rhombohedral CrFe<sub>3</sub>O<sub>6</sub> (R32)
functional: r2SCAN+U
remark: the magnetic order is undecided
maximum local moment m<sub>max</sub>: 3.99 μ_B
magnetisation μ<sub>0M</sub>: 0.46 T
E(lowest non-FM order) − E(FM): -156 meV per magnetic atom

Cs3InH6 (R-3m)
functional: r2SCAN
net magnetic moment μ: 0.00 μB/atom

tetragonal LiBF<sub>4</sub> (lithium tetrafluoroborate) (I4<sub>1</sub>/amd)
functional: r2SCAN
calculated band-gap energy: 10.12 eV

V2GaC (P63/mmc)
functional: r2SCAN
modulus of elasticity in shear: 131.9 GPa
Young's modulus (Y): 321 GPa